First-principles data

Mn4ZrCaSi4 [P4/mmm, no. 123], Sc substituting for Zr, 1 out of 4 / r2SCAN / density of states within about 0.4 eV of the Fermi energy: 0.478 states/eV per atom / spin polarization near E_F: -29.77 % / total spin moment per cell: 36.76 Bohr magnetons / maximum site-projected spin moment: 2.498 Bohr magnetons
IrCr(11-20) surface [P-6m2, no. 187], 4.0-Å-thick slab / r2SCAN+rVV10 (remark: doubtful) / spin polarization near E_F: 73.07 %
Sn3Ge2 [Cm, no. 8] / PET-MAD-S 1.6 (machine-learned potential) / polycrystalline shear modulus in the Voigt-Reuss-Hill approximation: 19.70 GPa / polycrystalline Young's modulus (Hill): 52.89 GPa / isotropic Poisson ratio (VRH): 0.343
Lu2GeSiO7 [Cm, no. 8], neutral O vacancy (site 3 of 5), 33-atom simulation cell / RS-DDH / calculated widest band gap in the vicinity of the Fermi level: 6.578 eV / calculated energy gap between occupied and unoccupied states: 6.578 eV
SnGeSSe [P21/m, no. 11], 2D sheet, 1L / r2SCAN+rVV10 / E_vac − E_VBM: 4.94 eV
Al5BN3As3 [P3m1, no. 156], C substituting for N (site 1 of 3), 1 out of 12 / mBEEF / density of states within about 0.4 eV of the Fermi energy: 0.066 states/eV per atom
CdRb2O2(001) surface [Pbcn, no. 60], 9.4-Å-thick slab / HSE06 / calculated band gap E_g: 2.37 eV
GaLa3O(010) surface [C2/m, no. 12], 8.7-Å-thick slab / r2SCAN / density of states within about 0.2 eV of the Fermi energy: 0.882 states/eV per atom
ZnCdSeTe [Pm, no. 6] / r2SCAN / lattice parameter a: 7.054 Å / length of lattice vector b: 4.306 Å / c-axis length: 7.533 Å
Cu2NbZr3(101) surface [P4/mmm, no. 123], 9.3-Å-thick slab / r2SCAN / calculated band gap E_g: 0.00 eV
orthorhombic SnPd(110) surface, 9.9-Å-thick slab / MS-PBEl (remark: doubtful: it includes the strain energy of another functional's geometry) / E_surf: 1.16 J/m2
Zr2Pd4ZnAl [P-3m1], Fe substituting for Pd (next to 4 Pd, 3 Zn and 4 Zr), 1 in 16 / AM05 (remark: doubtful: it includes the strain energy of another functional's geometry) / ΔE_sub: 1.42 eV
MnCu2In [Fm-3m], (110) surface, 8.6 Å film / r2SCAN+rVV10 / density of states within about 0.2 eV of the Fermi energy: 0.445 states/eV per atom / maximum site-projected spin moment: 4.336 Bohr magnetons
Co6BSn2(111) surface [Fm-3m, no. 225], 4.3-Å-thick slab / r2SCAN+rVV10 (remark: doubtful: it includes the strain energy of another functional's geometry) / E_surf: 1.56 J/m2
GaRu4Ta2Zr [C2/m, no. 12] / r2SCAN+rVV10 / density of states within about 0.4 eV of the Fermi energy: 0.579 states/eV per atom
PtHfS2Se2 [P3m1, no. 156] / r2SCAN+D3(BJ) / lattice parameter a: 3.651 Å / c-axis length: 11.41 Å